Computed values

We ran DFT-LDA on Zn2SSe (space group P-4m2) (at 4.5 GPa) and found that its volume is 19.0 Å³ per atom. We ran r2SCAN+rVV10 on Mo₂NbSe₂Te₄ (space group P3m1) (at 3 GPa) and found that its density of states within about 0.2 eV of the Fermi level is 0.430 states/eV per atom. When ordered Al₀.₅In₀.₅VO₄ (space group C2/m) is calculated with DFT-LDA, the volume is 11.7 Å³ per atom. When Nb2PtPd3 (space group Pmm2) is calculated with PET-OMAD-S (machine-learned potential), the volume is 15.3 Å³ per atom. When Au₈FeMnSc₂ (space group I4/mmm) is calculated with r2SCAN+rVV10, the volume is 17.2 Å³ per atom. We ran r2SCAN+D4 on K2NiF4-type dicalcium silicate and found that its calculated band gap is 4.92 eV. We ran hybrid DFT (HSE06) on InCu3O2 (space group R-3m) and found that its calculated band gap is 0.00 eV. When CdRuPdIn (space group F-43m) is calculated with PET-OMat-S (machine-learned potential), the energy of formation is -0.09 eV per atom. When Mg4TaNbN6 (space group Cm) (at 5 GPa) is calculated with DFT (r2SCAN), the longest distance from Nb to its first shell of neighbours is 2.156 Å and the change in volume is -9.813 %. We ran AM05 on NiCoYB₂ (space group I4̄m2) and found that its density of states within about 0.2 eV of the Fermi level is 0.477 states/eV per atom. We ran DFT (PBEsol) on TaWTi (space group Amm2) and found that its lowest optical phonon at the zone centre (negative if imaginary) is 97.51 cm⁻¹, its electron-phonon coupling constant λ is 0.703 and its electrons' mean free path at 300 K is 3.503 nm. We ran DFT (r2SCAN) on NiFeMn₂ (space group Pmm2) (at 4 GPa) (remark: without LO-TO splitting) and found that its top optical phonon is 342 cm⁻¹.